DFT results

HfGa in #63 by r2SCAN -> CIE 1976 lightness 72, CIE a* 1, b* (CIELAB color) 7, C* 7
BaPbSe2 in #25 by r2SCAN+rVV10 -> E(VB) − E(VB−1) 0.63 eV
FrFe(SO4)2 in P-3 by HSE06 -> maximum magnitude of the atomic-sphere moment μ(Fe) 4.12 Bohr magnetons
Rb2PtP2 in #63 by HSE06 -> theoretical E_g (direct) 1.54 eV, theoretical E_gap with SO coupling 1.41 eV, theoretical minimum direct band gap with spin-orbit coupling 1.53 eV
CaZnAs in C2/m by r2SCAN -> E above hull 121 meV/atom, cohesive energy (E_coh) 3.00 eV/atom, ρ 4.75 g/cm^3
Pt3Ge4 in C2/m by r2SCAN -> mean atoms-in-molecules (AIM) charge on Pt -0.74 e, mean atoms-in-molecules (AIM) charge on Ge 0.55 e
Ti4SnSbN2 in P-6m2 by r2SCAN -> main component V_zz of the EFG tensor at N -0.43 ×10²¹ V/m², N-site field-gradient asymmetry parameter 0.00, absolute value of the nuclear quadrupole coupling constant of nitrogen 0.212 MHz, highest-frequency N NQR line 0.159 MHz
BaAlSn3 in #107 by r2SCAN -> 5p orbital population per Ba atom (occupied states) 6.0, barium 5p band centre (filled states only, Fermi level at zero) -14.46 eV, 3p orbital population per Al atom (occupied states) 2.3, aluminum 3p band centre (filled states only, Fermi level at zero) -3.71 eV, 5s orbital population per Sn atom (occupied states) 1.5, tin 5s band centre (filled states only, Fermi level at zero) -7.35 eV
Sr4Pt3Zn in Pmm2 by r2SCAN -> avg. Bader vol. (Sr) 20.8 Å^3, avg. Bader vol. (Pt) 36.0 Å^3, avg. Bader vol. (Zn) 28.8 Å^3
Hf3Fe8Ge in #160 by r2SCAN -> C11 275 GPa, C12 108 GPa, C13 92.9 GPa, C33 287 GPa, C44 67.4 GPa, C14 -10.8 GPa
Nb2WMo2 in Cmcm by r2SCAN -> hyperbolic spectral bandwidth Δ(ħω) 0.00 eV, mean interband ε″ (800–2500 nm) 39
ScCrS3 in R-3 by r2SCAN -> net spin moment 0.6 μB per atom